Calculations on WMoSe2Te2 (P-6m2) with rev-vdW-DF2 yield an average volume per atom of 22.9 Å³ per atom.
With rev-vdW-DF2, we obtain for YGe2SbTe5 (P3m1) (-0.75% biaxial strain in the (0001) plane) an average volume per atom of 30.0 Å³ per atom.
Calculations on Ba2CaReS6 (I4/m) (-2% uniaxial strain along [001]) with PBEsol yield an average volume per atom of 23.8 Å³ per atom.
Calculations on Hf2ZrSiO8 (Amm2) with PBEsol yield an average volume per atom of 10.6 Å³ per atom.